Simulation summary

With ωB97X-D3(BJ), we obtain for gaseous CrO2(OH)(OiPr) (name: hydroxo(isopropoxo)dioxochromium) a Hirshfeld charge on the Cr atom of 0.80 e, a Hirshfeld charge on each lone O on the central Cr of -0.30 e, a Hirshfeld charge on the hydroxo ligand of -0.15 e and a Hirshfeld charge on the isopropoxo ligand of -0.06 e.